Computed values

ωB97M-V//ωB97X-D3(BJ) predicts that gaseous NC4H8 (name: the neutral radical of the pyrrolidino ligand) has an EA (adiabatic) of 0.50 eV.
B2GP-PLYP-D3(BJ)//ωB97X-D3(BJ) predicts that gaseous InCp (name: (cyclopentadienyl)indium) (remark: not checked against measurements; more diffuse functions might bind the anion more; the ion is at best metastable) has an adiabatic EA (anion rearranges during geometry optimization) of -0.20 eV and a VDE (rearranged anion) of 0.09 eV.
r2SCAN-D4//ωB97X-D3(BJ) gives gaseous mmp (name: 1-methoxy-2-methyl-2-propoxyl radical) (remark: this method's mean absolute error is over its lab check's limit) an EA (adiabatic) of 1.78 eV.
r2SCAN-D4//ωB97X-D3(BJ) predicts that gaseous Hf(NMe2)(OEt) (name: (dimethylamido)(ethoxo)hafnium) (remark: not checked against measurements; more diffuse functions might bind the anion more) has an EA (adiabatic) of 0.37 eV and an anion vertical electron detachment energy (VEDE) of 0.57 eV.